With DFT-r2SCAN, we obtain for a free-standing 2D crystal of ordered W$_{0.5}$Mo$_{0.5}$S$_{1.5}$Se$_{0.5}$ (No. 8) (2 ML) a directionally averaged hole effective mass (harmonic mean) of 1.023 mₑ.
Calculations on a sheet of GaTeCl (Pnnm) (1 layer) with PBE+D3 yield a directionally averaged hole effective mass (harmonic mean) of 0.297 mₑ.